Computed values

Calculations on monoclinic Ca₃AlN₃ (space group No. 14) with r2SCAN shifted to the HSE06 gap yield a principal refractive index at 589 nm (16° from a) of 2.33, a 589 nm refractive index for polarization 12° off the c-axis of 2.35 and an index of refraction for b-polarized light (589 nm) of 2.36.
With r2SCAN+U+rVV10 shifted to the HSE06 gap, we obtain for triclinic RbSrFe₂Br₈ (space group No. 1) a refractive index at 589 nm in a direction 22° from the b axis of 1.95, a n(589 nm) nearly ⊥ bc of 1.96 and a 589 nm refractive index for polarization 17° off the c-axis of 2.03.
With r2SCAN+rVV10 shifted to the HSE06 gap, we obtain for monoclinic TlCaPS₄ (space group No. 11) a n(589 nm) nearly ⊥ bc of 2.38, an index of refraction for b-polarized light (589 nm) of 2.43 and a 589 nm refractive index for polarization 3° off the c-axis of 2.47.
Calculations on Y2Te3 (space group P-1) with r2SCAN+rVV10 shifted to the HSE06 gap yield a refractive index at 589 nm in a direction 43° from the b axis of 3.48, a n(589 nm) nearly ⊥ bc of 3.54 and a 589 nm refractive index for polarization 39° off the c-axis of 3.60.
With r2SCAN+rVV10 shifted to the HSE06 gap, we obtain for FrCeZnSe3 (space group Cmcm) a n (E ∥ a, λ = 589 nm) of 2.21, an index of refraction for b-polarized light (589 nm) of 2.11 and a n (E ∥ c, λ = 589 nm) of 2.21.
With r2SCAN+rVV10 shifted to the HSE06 gap, we obtain for h-boron nitride (space group No. 194) an index of refraction at 589 nm for light polarized perpendicular to the c-axis of 2.12 and a n (E ∥ c, λ = 589 nm) of 1.69. In experiments on BN (P63/mmc), the refractive index is 2.1 (hexagonal (h-BN), in the basal plane) and the refractive index is 1.72 (hexagonal graphite-type, at 589 nm, along c).
Calculations on monoclinic CsLiSrBr₄ (space group No. 11) with r2SCAN+rVV10 shifted to the HSE06 gap yield an index of refraction for b-polarized light (589 nm) of 1.76, an index of refraction for 589 nm light polarized perpendicular to the bc-plane of 1.76 and a n (E ∥ c, λ = 589 nm) of 1.78.
Calculations on tetragonal KGaPo₂ (space group No. 140) with r2SCAN+rVV10 shifted to the HSE06 gap yield an index of refraction at 589 nm for light polarized perpendicular to the c-axis of 3.90 and a n (E ∥ c, λ = 589 nm) of 4.33.